DFT results

compound, space group, system, measured, theory, remark, result
the reaction Ir(Cp)* + O* → Ir* + cyclo[CH(O)CHCHCHCH]* on Ir(111), -, -, -, optB88-vdW//rev-vdW-DF2, "the same calculation in rev-vdW-DF2 missed its lab check; the saddle is only one stage's, and another may be higher; a much lower path may exist; DFT didn't follow the whole path", "ETS − EIS, with the reactants adsorbed separately as the initial state 2.50 eV"
ZnInGaO4, R3m, Al on Ga's site, -, HSE06 hybrid DFT, -, "closest aluminum–oxygen distance, charge state 0 1.85 Å; magnitude of the Al displacement from its lattice site for defect charge 0 0.00 Å"
Pca2₁ Hf0.5Zr0.5O2 with 9.38% Ti on the cation sites, -, "cell and ions relaxed to zero stress, single Zr15Hf14Ti3O64 SQS cell, single-domain state, 1 along the long axis, 3 along P measured from the fluorite phase", -, r²SCAN+rVV10, -, "clamped-ion piezoelectric constant e33 0.65 C/m²; e33 − e33^(0), with e33^(0) the clamped-ion term -3.07 C/m²; elastic constant C33 without internal-strain relaxation 442 GPa"
wurtzite GaN co-doped with Mg (25% of cation sites) and Nb (12.5% of cation sites), -, "zero external stress, random alloy modelled by one Ga30Mg12Nb6N48 SQS, no domain walls", -, HSE06 hybrid DFT, not checked against measurements, "piezoelectric constant e33 1.17 C/m²; piezoelectric constant e31 -0.37 C/m²; piezoelectric constant e15 -0.22 C/m²; e31,f -0.82 C/m²"
the gas-phase ion-pair formation e⁻ + ZnEt(SMe) → ZnEt⁺ + SMe⁻ + e⁻, -, -, -, r²SCAN-D4//ωB97X-D3(BJ), not checked against measurements, 0 K thermochemical threshold energy 8.62 eV
elementary step ZnCl2* → ZnCl* + Cl* on Zn-covered Rh(111) with 11.9 preadsorbed Zn atoms per nm², -, periodic surface cell of 1.01 square nanometres, -, harmonic transition-state theory on rev-vdW-DF2, this method missed its lab check on clean surfaces' barriers; the surface itself rearranges; an adsorbed state may be short-lived, log₁₀ of the forward rate constant kf (s⁻¹) at 200 °C 12.2; log₁₀ of the forward rate constant kf (s⁻¹) at 300 °C 12.2; log₁₀ of the forward rate constant kf (s⁻¹) at 400 °C 12.2
gaseous CBrI⁻, -, "doublet, anion of: bromoiodomethylene", -, ωB97X-D3(BJ), -, zero-point vibrational energy 0.065 eV
bare (0001)-oriented ruthenium surface, -, "surface Ru atom (bonded to 9 Ru, and to S of the adsorbate; level with the adsorbate-free surface's top heavy atom) beside reacted H2S (split into S (on Ru) and 2 × H (on Ru)), coverage 0.99 × 10¹⁴ cm⁻²", -, RPBE ΔSCF on r²SCAN+rVV10 geometries, other products may be lower, ruthenium 3d5/2 electron binding energy below the Fermi level after calibration against a single experimental peak 279.76 eV; Ru 3d5/2 relative binding energy (substrate line set to zero) -0.23 eV
4H-SiC, No. 186, "H_i–Va_Si, 4H polytype, charge -2, spin 1/2, on the quasi-cubic site of Si, about C1 symmetry, nucleus: H with 1 C at 1.10 Å, part of the defect, 2.56 Å from the atom with the most spin", -, HSE06 hybrid DFT, -, ¹H isotropic hyperfine coupling constant 2.12 MHz; ¹H anisotropic hyperfine constant b (A∥ = a + 2b) 4.31 MHz; net spin within the atom's Voronoi cell 0.019 electrons; l = 0 projected spin population in the atom's PAW sphere 0.001 electrons
In-Zn-O in the amorphous phase (In:Zn at. ratio 1:3), -, "O atom (bonded to 2 In and 2 Zn; 3.81 Å from the defect) at an O vacancy (charge 0; the missing O was bonded to 2 In and 2 Zn; nearest metals Zn at 1.6 Å, In at 2.0 Å, Zn at 2.2 Å, In at 2.6 Å and Zn at 2.7 Å)", -, r2SCAN meta-GGA, such values missed their lab check; a learned potential made the glass; it may ionize in a larger cell, ¹⁷O QCC (C_Q) 2.07 MHz; asymmetry ηQ of the quadrupole coupling tensor 0.34
wurtzite GaN co-doped with Zn (4.17% of cation sites) and Ge (4.17% of cation sites), -, "unstressed, disorder represented by a single Ga44Zn2Ge2N48 quasirandom cell", -, DFT-LDA, the same calculation in r2SCAN+rVV10 missed its lab check, in-plane optical dielectric constant (perpendicular to c) 5.70; high-frequency dielectric constant parallel to the c axis 5.89
bare TiN(100) surface, -, "reaction HBpin → C6H12BO2* + H* (by C-H scission, on the surface's metal atoms; HBpin = pinacolborane), 1.16 nm² periodic slab model", -, r²SCAN+rVV10, not checked against measurements, reaction energy to the adsorbed products relative to the separated reactants (annealed surface) -0.32 eV
surface-bound Ta(CH3O)3 on silicon-terminated TaSi2(10-12), -, -, -, optB88-vdW//rev-vdW-DF2, the same calculation in rev-vdW-DF2 missed its lab check; the surface itself rearranges, "formation energy taking Ta(s), CH4(g), H2O(g) and H2(g) as the reference states -0.61 eV"
"SiOCH, modeled as methylated amorphous SiO2 with 2.8 Si-CH3 and 1.4 OH per nm²", -, "reaction O-[C5H15N2Si]* + Ru(EtCp)2 → O-Ru(EtCp)* + [C5H15N2Si]EtCp (Ru(EtCp)2 = bis(ethylcyclopentadienyl)ruthenium) at a full inhibitor layer of tris(dimethylamino)(methyl)silane (bound by SiMe(NMe2)3 + H* → SiC5H15N2* + C2H7N; 0.7 per nm²), 1.45 nm² supercell, gas pressure 10 Pa", -, transition-state theory on rev-vdW-DF2//r²SCAN+rVV10, "not checked against measurements; from a constrained structure, not a true saddle; one patch of a glass that a learned potential made; the slab may have a lower form; with estimated vibrations", log10 of the forward rate constant from the adsorbed state (s⁻¹) at 250 °C -26.3
"Si(100)-(2×1), with one Cl on each dimer atom", -, "reaction GeCl4 → GeCl3* + Cl* (opening one of the surface's Si-Si bonds), 1.18 nm² cell, gas at 10 Pa", -, transition-state theory on r²SCAN+rVV10, "this method missed its lab check on sticking probabilities; a higher saddle may lie on the way; its electronic state is in doubt; the product can fall back, so it assumes a further step that takes 1 s; the saddle covers only part of the step", "lg(r_net / s⁻¹) per site, competing pathways excluded, T = 150 °C -28.5; lg(r_net / s⁻¹) per site, competing pathways excluded, T = 250 °C -25.5; lg(r_net / s⁻¹) per site, competing pathways excluded, T = 350 °C -23.4; lg(r_net / s⁻¹) per site, competing pathways excluded, T = 450 °C -21.9"
In-Zn-O in the amorphous phase (In:Zn at. ratio 1:1), -, "Zn atom (bonded to 4 O; 3.84 Å from the defect) at interstitial H (charge -1; as H on metal; nearest metals Zn at 1.7 Å, In at 1.8 Å, In at 3.1 Å, Zn at 3.1 Å and In at 3.3 Å)", -, LAK on r²SCAN geometries, such values missed their lab check; a learned potential made the glass; usually not the lowest form at this charge; includes a lasting rearrangement of the glass, C_Q(⁶⁷Zn) 25.7 MHz
S solute atom in the [001]-tilt Σ5 (310) symmetric grain boundary of bcc Mo, -, one segregated atom for every 0.78 nm² of boundary, -, RPBE, only its sign in r2SCAN was checked against measurements, "ΔW_sep per solute atom (Rice-Wang), solute at the most stable site of either fracture surface, negative for embrittlement -2.44 eV"
α-Al2O3, R-3c, "Se on O's site, net spin 1 μB at charge +5 and 0 μB at charge +4", -, HISS, it has rearranged away from the named sites; an unsure charge correction; such values missed their lab check, "Franck–Condon shift dFC in charge state +5, from the geometry of charge state +4 1.42 eV; S (q = +5, from the q = +4 geometry) 35; 1D effective phonon energy ħΩ, charge +5, +5/+4 CCD 32 meV; Franck–Condon shift dFC in charge state +4, from the geometry of charge state +5 1.38 eV; S (q = +4, from the q = +5 geometry) 28; 1D effective phonon energy ħΩ, charge +4, +5/+4 CCD 41 meV"
zincblende CdS, No. 216, Al_Cd center, "CdS (P63mc): defect level below the conduction band = 0.03 eV (for Al, donor, on Cd site)", HSE06 + a hydrogenic model with r²SCAN's band mass, this method missed its lab check, (+/0) defect level above the top of the valence band 2.08 eV; (+/0) defect level below the bottom of the conduction band 0.03 eV
S⁺ fragment ion production via e⁻ + MoSCl2 → MoCl2 + S⁺ + 2e⁻ in the gas phase, -, -, -, CCSD(T)//ωB97X-D3(BJ), not checked against measurements; some of this molecule's thresholds have a large triples correction, 0 K thermochemical threshold energy 14.93 eV
"Co (0001), bare", -, "reaction [C2H5O]* + HfCl4 → Cl* + [C2H5O]HfCl3 at a full inhibitor layer of ethanol (bound by EtOH → C2H5O* + ½ H2; 5.4 per nm²), less one molecule per cell,, 1.47 nm² supercell, gas pressure 10 Pa", -, transition-state theory on rev-vdW-DF2//r²SCAN+rVV10, "not checked against measurements; from a constrained structure, not a true saddle; the reference layer relaxed to a lower form; the top may be a constrained point on the way into the layer; with estimated vibrations", Arrhenius activation energy for reaction from the adsorbed state (250 °C) 0.44 eV; log10 of the forward rate constant from the adsorbed state (s⁻¹) at 250 °C 9.4; log10 of the reaction probability per surface collision at 250 °C -5.3
non-crystalline In–Ga–Zn oxide with [In]:[Ga]:[Zn] = 3:2:1, -, "O atom (bonded to 1 In and 2 Ga at 1.84 to 2.13 Å), quenched sample no. 2, free of defects", -, r2SCAN meta-GGA, such values missed their lab check; a learned potential made the glass, ¹⁷O QCC (C_Q) -4.62 MHz; asymmetry ηQ of the quadrupole coupling tensor 0.85
In-Ga-O in the amorphous phase (In:Ga at. ratio 3:1), -, "In atom (neighbours O at 2.05, 2.15, 2.19, 2.19, 2.35 and 2.64 Å; nearest metal Ga at 3.04 Å; 3.16 Å from the defect) at interstitial H (charge +1; as a hydroxyl; nearest metals In at 2.5 Å, In at 2.7 Å, In at 2.7 Å, Ga at 2.8 Å and Ga at 2.9 Å)", -, r2SCAN meta-GGA, "such values missed their lab check, which had only other elements; a learned potential made the glass; includes a lasting rearrangement of the glass", ¹¹⁵In NMR quadrupolar coupling parameter C_Q 329 MHz; asymmetry ηQ of the quadrupole coupling tensor 0.70
m-HfO2, -, "Os_Hf center, μ_tot(q = 0) = 2 μB, μ_tot(q = -1) = 1 μB", -, DD-r²SCAN, -, "mass-weighted displacement ΔQ between charge states 0 and -1 1.60 amu^½ Å; max. atomic displacement, 0/-1 0.14 Å"
the reaction Zn(C2H5)* → Zn* + C2H5* on Cu(111), -, -, -, rev-vdW-DF2, this method missed its lab check, Ea from the adsorbed reactant 0.95 eV
aqueous cleavage of the Si-O bond of Si(OH)2-O in the ring Si(OH)2O(Si(OH)2O)3 (a cluster model of SiO2) by HF with H3O⁺, -, "with 3 extra water molecules treated explicitly, 1 mol L⁻¹ preassembled etchant, via an associative pathway", -, ωB97M-V/SMD//B3LYP-D4, this method missed its lab check, ΔG‡ at 25 °C (maximum rise in G from the reactants or any prior minimum) 45.3 kJ mol⁻¹; log10 of the pseudo-first-order Eyring rate constant per bond in s⁻¹ at 25 °C and 1 mol/L preassociated etchant 4.9
wurtzite ZnO, No. 186, Cl_O center, -, DD-RSH-CAM, a further charge may be stable; this method missed its lab check, "maximum stable charge state, q_max 1 e; lowest stable defect charge state 0.00 e"
pair of neutral N and Au atoms in vacuum, -, "most stable electronic state found, E = 0 for the dissociated atoms", -, scalar-relativistic LDA, not checked against measurements, potential energy of interaction with the atoms 1.1 Å apart 28.34 eV; potential energy of interaction with the atoms 1.2 Å apart 14.89 eV; potential energy of interaction with the atoms 1.3 Å apart 6.706 eV; potential energy of interaction with the atoms 1.4 Å apart 1.840 eV; potential energy of interaction with the atoms 1.5 Å apart -0.934 eV; potential energy of interaction with the atoms 1.6 Å apart -2.405 eV
gaseous InMe2(SiMe3)⁺, -, "doublet, cation of: dimethyl(trimethylsilyl)indium", -, ωB97X-D3(BJ), -, zero-point vibrational energy 4.984 eV
aqueous cleavage of the Si-O bond of Si(CH(CH3)2)(OH)2-OSiH3 (a cluster model of a low-k film or a silane's monolayer) by acid hydrolysis with H3O⁺, -, "1 M etchant, 3 more waters treated explicitly, associative channel", -, ωB97M-V/SMD//B3LYP-D4, "this method missed its lab check; probably too high, as the hydronium must stay beside the bond", ΔGRC relative to isolated reactants (T = 25 °C) 33.0 kJ mol⁻¹; Gibbs free energy of the intermediate (adduct) relative to the separated reactants at 25 °C 94.7 kJ mol⁻¹; Gibbs free energy of the product complex relative to the separated reactants at 25 °C 49.5 kJ mol⁻¹
silicon dangling bond back-bonded to three silicon atoms near the interface of HfO2 with Si(001), -, "0.7 Å into the Si from interface 2, the lower (001) face of Si against HfO2, total charge 0, reaction: Si• + H2O → Si-OH + H", -, HISS, "one path at one site in one model; the released atom ends up bonded, not free; an end point may not be fully relaxed; more than one step, with one saddle converged; the path dips below its end; not checked against measurements", backward barrier 0.70 eV
an adlayer of atomic C on Si-terminated C49-TiSi2(021) (axes a < c < b), -, 1.36 nm² cell, -, RPBE//rev-vdW-DF2, not checked against measurements; the surface itself rearranges, "E_f per adsorbate at 9.6 nm⁻² (average, referenced to CH4(g) and H2(g)) 2.28 eV; E_f per adsorbate at 11.1 nm⁻² (average, referenced to CH4(g) and H2(g)) 2.36 eV"